Computed values

| Compound | Symmetry | Method | Result | measured |
|---|---|---|---|---|
| La₂Cu | Cmcm | r2SCAN meta-GGA | worst-axis resistivity scaling figure of merit ρ0 × λ 19.5 ×10⁻¹⁶ Ω m² | - |
| RhPdPtCu | P4mm | r2SCAN meta-GGA | Pd–Cu nearest-neighbor distance 2.63 Å; Pt–Cu nearest-neighbor distance 2.64 Å; Rh–Pt nearest-neighbor distance 2.74 Å | - |
| La₆PdAl₂ | P6̄2m | r2SCAN meta-GGA | ⟨V_Bader⟩(La) 29.2 Å³; ⟨V_Bader⟩(Pd) 29.8 Å³; ⟨V_Bader⟩(Al) 34.7 Å³ | - |
| BaGaAl | P4/nmm | r2SCAN meta-GGA | λ at the reflectance dip 480 nm; dip reflectance 52 % | - |
| Sr3Ge2Si2 | Immm | r2SCAN meta-GGA | optical dielectric constant (real part, 633 nm) 5.2; imaginary part of the relative permittivity at 633 nm 5.5 | - |
| indium oxyfluoride | Fddd | r2SCAN meta-GGA | E_above_hull 0.0 meV/atom; cohesive energy of the solid 4.34 eV/atom; ρ_calc 6.57 g/cm3 | density = 6.6 g/cm³ |
| Co5IrTe12 | C2/m | r2SCAN+rVV10 | number of electrons in occupied 5p states per Te atom 4.1; barycentre of the filled part of the Te 5p band referenced to the Fermi energy -3.27 eV | - |
| Sr₂MgPd₃Ga₄ | P4̄m2 | r2SCAN meta-GGA | 450 nm reflectance 60 %; 550 nm reflectance 70 %; 633 nm reflectance 74 %; 650 nm reflectance 74 % | - |
| RbGa₃(SeO₃)₂F₆ | P6₃mc | r2SCAN meta-GGA | E_above_hull 0.0 meV/atom; cohesive energy of the solid 4.15 eV/atom; ρ_calc 4.20 g/cm3 | - |
| CaAuGaAl | Amm2 | r2SCAN meta-GGA | L* value 80; CIE a* 1; CIE 1976 b* coordinate -1; metric chroma C*ab 1 | - |
| Sr2Pd3 | Cmce | r2SCAN meta-GGA | mean Bader effective charge QB of Sr 1.33 e; mean Bader effective charge QB of Pd -0.89 e | - |
| SrPtZnGe₂ | I4̄m2 | r2SCAN meta-GGA | N(EF) with SOC 0.34 per eV per atom | - |
| CaMg₃Si₄O₁₂ | C2 | r2SCAN shifted to the HSE06 gap | principal refractive index at 589 nm (32° from a) 1.64; nb(589 nm) 1.65; refractive index at 589 nm at 49° to the c axis 1.66 | - |
| Ag3NSeO3 | R3c | r2SCAN + SOC | spin splitting of the valence band 17 meV; linear spin-splitting coefficient for holes 0.19 eV Å; spin splitting of the conduction band 1 meV; SOC-induced spin-splitting parameter α (conduction band) 0.06 eV Å | - |
| Sr₄CaY₃Te₈ | R3̄m | r2SCAN+rVV10 | absorption cross section per unit volume of a small sphere in water from 400 to 700 nm 4.1 μm²/μm³; absorption cross section per unit volume of a small sphere in water from 700 to 1350 nm 22 μm²/μm³ | - |
| Ag₂PbInF₈ | P1̄ | r2SCAN meta-GGA | principal component of the electric field gradient at the silver site -8.77 ×10²¹ V/m²; Ag quadrupolar asymmetry parameter ηQ 0.95; principal component of the electric field gradient at the lead site 9.51 ×10²¹ V/m²; Pb quadrupolar asymmetry parameter ηQ 0.36; principal component of the electric field gradient at the indium site 11.9 ×10²¹ V/m²; In quadrupolar asymmetry parameter ηQ 0.22 | - |